Calculated properties

tetragonal Ti3Ni16Ru4P6 [I4mm] / DFT-r2SCAN / formation energy per atom: -0.56 eV per atom
monoclinic BaBiSb [P21/m] / r2SCAN+rVV10 / width of the hyperbolic energy window: 0.00 eV / metric chroma (C*): 2 / color coordinate L*: 75 / a* value: -2 / b* value: 1 / solar absorptance α_s (flat surface): 53 %
tetragonal Li2BeH4 [I-4] / r2SCAN, of the electrons alone, at long wavelengths / refractive index (RI): 1.686 / birefringence: 0.012
hexagonal CuTh2AsN2 [P63/mmc] / DFT-r2SCAN / theoretical smallest direct gap: 0.17 eV
rhombohedral Nb2CCl2 [R-3m] / r2SCAN+rVV10 / volumetric mass density: 5.60 g/cm3 / decomposition energy ΔE_d (compound minus competing phases): 97 meV atom⁻¹ / E_coh: 5.93 eV per atom / density of states at the Fermi level: 0.32 per eV per atom
monoclinic HgCdPCl [C2/m] / r2SCAN+rVV10 / formation energy per atom: -0.51 eV per atom
monoclinic Sb2TeSe2 [Cm] / rev-vdW-DF2 / volumetric mass density: 5.98 g/cm3 / decomposition energy ΔE_d (compound minus competing phases): 17 meV atom⁻¹
monoclinic Hg2SnCl6 [C2/m] / r2SCAN+rVV10 / decomposition energy ΔE_d (compound minus competing phases): 15 meV atom⁻¹